Simulation summary

When the gas-phase dissociation SnF4(PMe3)⁻ → SnF3(PMe3) + F⁻ is calculated with ωB97M-V//ωB97X-D3(BJ) (remark: not checked against measurements), the dissociation energy at 0 K is 2.86 eV.
When the vapor-phase oxidative addition (OA) step Ru(CH$_{2}$CHCHCH$_{2}$)(CO)$_{2}$ + SiH$_{2}$Cl$_{2}$ → Ru(CH$_{2}$CHCHCH$_{2}$)(SiH$_{2}$Cl)Cl(CO)$_{2}$ is calculated with PBE0-D3(BJ)//ωB97X-D3(BJ) (remark: the same calculation in ωB97M-V missed its lab check on transition metals' reaction enthalpies), the ΔH of reaction at 298 K is -52.9 kJ mol⁻¹.
When one Mo atom on free-standing graphene with a six-atom hole (one ring) whose 6 rim atoms are replaced by N (where it lands) is calculated with r2SCAN+rVV10 (remark: this method missed its lab check), the vertical distance from the sheet midplane is 0.00 angstrom.
We ran DFT (r2SCAN) on an extra F atom in amorphous WN (mean over cells, most stable site half filled in equilibrium with ideal F2 gas) (remark: not checked against measurements; a cell of the glass isn't fully settled; a learned potential made the glass) and found that its log10 of the gas pressure in bar at 25 °C is -85.4, its log10 of the gas pressure in bar at 100 °C is -66.5 and its log10 of the gas pressure in bar at 400 °C is -32.9.
When the 24 In atoms in amorphous InGaZnO4 (defect-free, quenched sample 8) is calculated with DFT (r2SCAN) (remark: not checked against measurements; a learned potential made the glass), the initial-state σ(ΔE$_{B}$) of In 1s across atoms is 0.25 eV, the lowest In 1s core-electron binding energy (CEBE) shift from the site average in the initial-state picture is -0.56 eV and the highest initial-state In 1s core-level shift (CLS) with respect to the atoms' mean binding energy is 0.41 eV.
We ran r2SCAN+rVV10 on the AlN(10$\bar{1}$0) surface carrying 2.2 adsorbed chlorine atoms per nm², with no adsorbates beforehand (surface unit cell of 0.93 nm²) (remark: from a provisional projection) and found that its mean ICOHP of the intact N–Al back bonds before modification, for surface N bonded to 1 Cl of the added atoms is -6.81 eV and its mean ICOHP of the intact N–Al back bonds after modification, for surface N bonded to 1 added Cl is -5.14 eV.
When polar o-Hf$_{0.5}$Zr$_{0.5}$O$_{2}$ with 6.25% of the cations replaced by Ti ((111) thin film under -2% epitaxial strain, equal biaxial, one Hf$_{15}$Zr$_{15}$Ti$_{2}$O$_{64}$ SQS supercell, single-domain, Cartesian 1 along the longest lattice vector of the polar cell, 3 along +P with fluorite as the zero of polarization) is calculated with DFT-PBEsol (remark: not checked against measurements), the piezoelectric coefficient e$_{33}$ is -1.86 C/m², the piezoelectric coefficient e$_{31}$ is -1.41 C/m², the piezoelectric coefficient e$_{32}$ is -1.82 C/m², the piezoelectric coefficient e$_{15}$ is -0.24 C/m² and the piezoelectric coefficient e$_{24}$ is 0.83 C/m².
We ran HSE06 on r2SCAN geometries on an In atom (bonded to 6 O and 1 H; to 6 O without the defect; 1.94 Å from the defect) at interstitial H (charge -1; as H on metal; nearest metals Ga at 1.7 Å, In at 1.9 Å, In at 3.0 Å, Ga at 3.0 Å and In at 3.2 Å) in amorphous oxide with a metal composition of In:Ga:Zn = 2:1:2 (remark: such values missed their lab check, which had only other elements; a learned potential made the glass; usually not the lowest form at this charge) and found that its nuclear quadrupole interaction constant C_Q(¹¹⁵In) is 146 MHz.
We ran ωB97M-V/C-PCM//B3LYP-D4 on the aqueous cleavage of the Si-N bond of Si(OH)3-NH2 (a cluster model of silicon nitride) by water (helped by F⁻) (3 further explicit waters, etchant at 1 mol/L, an alternative to the lowest path found, associative path) (remark: this method missed its lab check; ωB97M-V's Si-N barriers are far below those from measured etch rates) and found that its ΔG‡(25 °C, largest rise from reactants or any earlier minimum) is 60.6 kJ mol⁻¹.
We ran DFT-PBEsol on wurtzite AlN co-doped with Zn (8.33% of cation sites) and Zr (8.33% of cation sites) ((0001) thin film under -1% biaxial strain, one quasirandom Al$_{40}$Zn$_{4}$Zr$_{4}$N$_{48}$ supercell) (remark: not checked against measurements) and found that its lattice constant a is 3.140 angstrom and its c is 5.053 angstrom.
When one impact of a neutral 14 eV Ar atom on graphite (0001) substrate (approach at 45° from perpendicular, extrapolated incoming path passing two first-layer C atoms at 1.26 and 0.43 Å, target temperature 0 K) is calculated with r2SCAN molecular dynamics (remark: not checked against measurements; one trajectory, not a mean), the substrate broken-bond count (final state) is 0.00.
When cyclo[CCCH$_{2}$CHCHCCHCH]* → cyclo[CCCH$_{2}$CHCCCHCH]* + H* on Al/Ir-terminated IrAl(110) is calculated with optB88-vdW//rev-vdW-DF2 (remark: the same calculation in rev-vdW-DF2 missed its lab check), the reaction barrier measured from the adsorbed reactant is 1.12 eV.
When the [111] asymmetric tilt GB, 38.2°, (0 1 $\bar{1}$)/($\bar{5}$ 8 $\bar{3}$), in fcc Rh is calculated with RPBE (remark: not checked against measurements), the GB energy is 1.42 J/m^2.
We ran r2SCAN+rVV10 on the reaction La* + 3 F* + pyridine(g) → La vacancy + LaF3(py)(g) (py = pyridine) at a top La atom (originally bonded to 9 F) on LaF3(0001) (1.33 nm² cell) (remark: not checked against measurements) and found that its ΔE$_{overall}$ per atom removed is 5.24 eV.
When the elementary step Ti(CH$_{3}$)Cl$_{2}$* → Ti(CH$_{3}$)Cl* + Cl* on the Al-terminated (110) surface of γ-TiAl is calculated with harmonic transition-state theory on r2SCAN+rVV10//rev-vdW-DF2 (remark: the same calculation in rev-vdW-DF2 missed its lab check on barriers; the energy of spin polarization is rev-vdW-DF2's; no saddle was found on the path; the slab's lower magnetic state isn't used), the log10 of the forward rate constant in s⁻¹ at 200 °C is 9.0, the log10 of the forward rate constant in s⁻¹ at 300 °C is 9.9, the log10 of the forward rate constant in s⁻¹ at 400 °C is 10.6 and the lg(k$_{rev}$/s⁻¹) at 300 °C, site-normalised, unit coverages is 12.8.
We ran r2SCAN+rVV10//rev-vdW-DF2 on the surface reaction IrCl(CO)$_{3}$_ads → Ir(CO)$_{3}$_ads + Cl_ads on single-crystal Ir(111) (remark: the same calculation in rev-vdW-DF2 missed its lab check; it probably has a faster way to split) and found that its reaction barrier measured from the adsorbed reactant is 0.19 eV and its transition-state energy relative to the gas-phase reactant is -3.76 eV.
We ran rev-vdW-DF2 on the band of the Si-H stretch of SiH bonded to three Si (4 modes per cell) on Si(100)-(2×1), with one NH2 and one H on each dimer, and every NH2 on the same side of the row (1.2 nm² cell) (remark: not checked against measurements) and found that its infrared intensity per cell for polarization perpendicular to the surface is 86 km/mol.
We ran HSE06 on r2SCAN geometries on an O atom (bonded to 1 In and 2 Ga at 1.83 to 2.16 Å) in amorphous In-Ga-O with In:Ga = 2:1 (quenched structure 2, no defects) (remark: such values missed their lab check; a learned potential made the glass) and found that its ¹⁷O quadrupole coupling C_Q (eQV_zz/h) is 3.44 MHz.
We ran RPBE//PBE0-D3(BJ) on the gas-phase reaction CH3CH(CH3)NCHCHNH → CH3CHCH2 + NHCHCHNH (remark: not checked against measurements) and found that its molar reaction enthalpy at 298 K is 63.9 kJ mol⁻¹.
When a Si3≡Si• dangling bond near the HfO$_{2}$/Si(001) interface (0.7 Å into the Si from interface 2, the lower (001) face of Si against HfO2, total charge 0, reaction: Si• + H2O → Si-OH + H) is calculated with RPBE (remark: one path at one site in one model; the released atom ends up bonded, not free; an end point may not be fully relaxed; more than one step, with one saddle converged; not checked against measurements), the forward energy barrier is 0.19 eV.
We ran ωB97M-V//ωB97X-D3(BJ) on the dissociation of gaseous IF$_{4}$⁺ into IF$_{3}$ and F⁺ (remark: not checked against measurements) and found that its dissociation energy at 0 K is 9.57 eV.
We ran DFT (r2SCAN) on B on Si's site next to interstitial H in α-quartz SiO2 (P3221) (charge 0, C1 symmetry, local vibrational mode: the 5th highest of 7, in a phonon gap) and found that its fractional contribution to the mode's kinetic energy from the smaller contributor of 2 oxygen atoms 1.37 Å from the defect's boron is 0.05, its modal KE fraction (nearby Si, 3rd highest value of 4) is 0.05 and its modal KE fraction (nearby Si, 4th highest value of 4) is 0.02.
When Ir(NH$_{3}$)⁺ formation via neutral loss of CO from Ir(CO)(NH$_{3}$)⁺ in the gas phase is calculated with ωB97M-V//ωB97X-D3(BJ) (remark: not checked against measurements; unsure, as CCSD(T) disagrees), the dissociation energy at 0 K is 2.63 eV.
We ran DFT (r2SCAN) on an extra Ni atom in amorphous SiO2 (charge +1, mean over cells) (remark: a learned potential made the glass) and found that its Bader net charge q$_{B}$ of Ni at the initial site of the migration path is 0.76 e, its N↑ − N↓ in the initial state of migration is 1 Bohr magnetons, its nearest-neighbor distance of Ni in the initial state of migration is 2.03 angstrom and its host strain energy at the start of the migration path is 0.58 eV.